Computed values

formula; symmetry; case; theory; remark; result
hexagonal La2O3; P-3m1; C_La, charge +3, spin 1, about C1 symmetry, nucleus: O with 4 La at 2.34 to 2.43 Å, 6.4 Å from the atom with the most spin; DFT-HSE06; "a lower, rearranged state exists; not fully relaxed"; "oxygen-17 hyperfine interaction tensor eigenvalue closest to zero 0.47 MHz; ¹⁷O HFC principal value Aii (second largest in magnitude) 0.51 MHz; ¹⁷O A-tensor eigenvalue of largest magnitude -8.12 MHz; core-polarization contribution to the ¹⁷O isotropic hyperfine coupling constant 2.36 MHz"
polar o-HfO2 with 12.5% of the cations replaced by Al and 3.12% of the O sites left vacant as compensation; -; film orientation (111), biaxial strain 0%, alloy model: one Hf28Al4O62 SQS, domain state: single, tensor axes: 1 = long axis, 3 = P direction from the fluorite reference; r2SCAN+rVV10; a more distorted form of the stress-free polar phase is lower; "clamped-ion term e33^(0) 0.49 C m⁻²; internal-strain part of the piezoelectric stress constant e33 -2.96 C m⁻²; elastic constant C33 without internal-strain relaxation 452 GPa"